First-principles data

We ran DFT-r2SCAN on Co5Pt in Cmmm and found that its formation energy from the elements is -0.07 eV atom⁻¹.
When VCuAl2 in P4/mmm is calculated with r²SCAN+SOC, the formation energy from the elements is -0.30 eV atom⁻¹.
When Sc2BiSe in R-3m is calculated with PBEsol+SOC (remark: doubtful: it includes the strain energy of another functional's geometry), the formation energy from the elements is -1.15 eV atom⁻¹.
When MgHgS2 in Cm is calculated with DFT (LDA), the formation energy from the elements is -0.86 eV atom⁻¹.
We ran vdW-DF2 on monoclinic ordered MoSe0.5Te1.5 in Pm and found that its formation energy from the elements is -0.24 eV atom⁻¹.
When monoclinic ordered Mg0.75Cd0.25O in C2/m is calculated with DFT-PBEsol, the formation energy from the elements is -2.29 eV atom⁻¹.
We ran r²SCAN+D3(BJ)-ATM on Sr6Te3S2Se in C2 and found that its formation energy from the elements is -2.24 eV atom⁻¹.
We ran MACE-MPA-0 (machine-learned potential) on rhombohedral Cd2Zn5O7 in R3m and found that its formation energy from the elements is -1.41 eV atom⁻¹.
We ran OFR2 on tetragonal SrAgZnSi2 in I-4m2 and found that its formation energy from the elements is -0.35 eV atom⁻¹.
We ran DFT-r2SCAN on monoclinic ScAlBi2O6 in Cm and found that its formation energy from the elements is -2.36 eV atom⁻¹.
When MnRu2Sn in Fm-3m is calculated with DFT-r2SCAN (remark: not the ground state), the formation energy from the elements is -0.20 eV atom⁻¹.
When cubic Zr3NbO8 in P-43m is calculated with DFT-HSE06, the formation energy from the elements is -3.23 eV atom⁻¹.
We ran PET-OMat-S (machine-learned potential) on tetragonal FePt2Hg in P4/mmm and found that its formation energy from the elements is -0.10 eV atom⁻¹.
We ran DFT (LDA) on trigonal Mn2SiMoC4 in P3m1 (remark: doubtful: it includes the strain energy of another functional's geometry) and found that its formation energy from the elements is 0.43 eV atom⁻¹.
We ran DFT-PBEsol on orthorhombic V4NiGa in Cmmm and found that its formation energy from the elements is -0.09 eV atom⁻¹.
When TiTaNb2 in F-43m is calculated with rVV10, the formation energy from the elements is 0.04 eV atom⁻¹.
We ran optB88-vdW on monoclinic ordered GeS1.5Se0.5 in Cm (remark: doubtful: it includes the strain energy of another functional's geometry) and found that its formation energy from the elements is -0.34 eV atom⁻¹.
When CuCoZnGa in F-43m is calculated with DFT-PBEsol, the formation energy from the elements is -0.12 eV atom⁻¹.
When trigonal BGa2As2Sb in P3m1 is calculated with DFT (LDA), the formation energy from the elements is -0.06 eV atom⁻¹.
We ran N12 on KNa4CuO2Se in P4/mmm and found that its formation energy from the elements is -0.99 eV atom⁻¹.
When tetragonal NbAuIn2 in P4/mmm is calculated with OFR2, the formation energy from the elements is -0.12 eV atom⁻¹.
We ran DFT-r2SCAN on monoclinic Zn4TaPN6 in Cm and found that its formation energy from the elements is -0.60 eV atom⁻¹.
When Ta2VN3 in Cm is calculated with r²SCAN+SOC, the formation energy from the elements is -1.31 eV atom⁻¹.
When monoclinic Zn2VO4 in C2/m is calculated with DFT-HSE06, the formation energy from the elements is -1.93 eV atom⁻¹.